DFT results

Al(C<sub>2</sub>H<sub>5</sub>)<sub>2</sub>* + TiBr<sub>4</sub>* → Al(C<sub>2</sub>H<sub>5</sub>)<sub>2</sub>Br* + TiBr<sub>3</sub>* on Al<sub>3</sub>Ti(110) (Al termination)
functional: rev-vdW-DF2
remark: a reactant or product has no intact minimum
Ti-Br bond length in the transition state (breaking bond): 3.62 Å
Al–Br distance in the transition state, forming bond: 2.74 Å
magnitude of the TS imaginary frequency with the slab atoms held fixed: 37 cm-1
net charge on the adsorbate at the saddle point (Bader partitioning): -1.57 e
ZPE correction to E<sub>a</sub>,fwd: -0.01 eV

TiBr<sub>4</sub>* → TiBr<sub>3</sub>* + Br* on Si-terminated C54-TiSi<sub>2</sub>(111) with 17.6 Ti/nm² preadsorbed, slab area 1.36 × 10⁻¹⁴ cm² per cell
functional: rev-vdW-DF2
Ti-Br bond length in the transition state (breaking bond): 3.28 Å
magnitude of the TS imaginary frequency with the slab atoms held fixed: 37 cm-1
net charge on the adsorbate at the saddle point (Bader partitioning): -2.03 e
ZPE correction to E<sub>a</sub>,fwd: -0.01 eV

the reaction Ti(HBr)NBr2* → TiNBr2* + HBr* on N/Ti-terminated TiN(100)
functional: rev-vdW-DF2
remark: freeing the products takes more than this barrier; a reactant or product has no intact minimum
Ti-Br bond length in the transition state (breaking bond): 3.79 Å
magnitude of the TS imaginary frequency with the slab atoms held fixed: 25 cm-1
net charge on the adsorbate at the saddle point (Bader partitioning): -0.79 e
ZPE correction to E<sub>a</sub>,fwd: 0.01 eV